Calculated properties

* NaBi2 (space group Cmmm): r2SCAN+rVV10 crystallographic density Dx 8.40 g/cm³, formation energy ΔEcp relative to the most competing phases 54 meV/atom, atomisation energy per atom 2.28 eV atom⁻¹, D(EF) 0.36 per eV per atom
* Li2Sr4Ca7Si4S14 (space group P-3m1): r2SCAN+rVV10 crystallographic density Dx 2.80 g/cm³, formation energy ΔEcp relative to the most competing phases 61 meV/atom, atomisation energy per atom 4.82 eV atom⁻¹
* Ga3InO9Y2 (space group P63cm, hexagonal): r2SCAN crystallographic density Dx 5.95 g/cm³, formation energy ΔEcp relative to the most competing phases 66 meV/atom, atomisation energy per atom 5.61 eV atom⁻¹
* CuTaWSe4 (space group Pmn21): r2SCAN crystallographic density Dx 8.87 g/cm³, formation energy ΔEcp relative to the most competing phases 61 meV/atom, atomisation energy per atom 4.89 eV atom⁻¹